Simulation summary

| Crystal | Case | Theory | Δμz per cell (TS − initial surface, z pointing out of the surface) [e Å] |
|---|---|---|---|
| Si(100)-(2×1):Cl with one Cl per dimer atom | etch step (*O)(*Si)(*SiCl)SiCl + Cl2(g) → (*O)(*Si)SiCl2 + *SiCl2 (Cl2 breaking the Si-Si dimer bond; O inserted in one of its back bonds), cell area 1.18 nm² | r²SCAN+rVV10 | -0.11 |